DFT results

| Crystal | Symmetry | Functional | Remark | Energy relative to the composition-weighted average of ZrPtZnIn and ZrPdZnIn in their F-43m forms [meV per atom] |
|---|---|---|---|---|
| In3Zn3PtPd2Zr3 | Imm2, no. 44 | BEEF-vdW | doubtful: it includes the strain energy of another functional's geometry | -1.675 |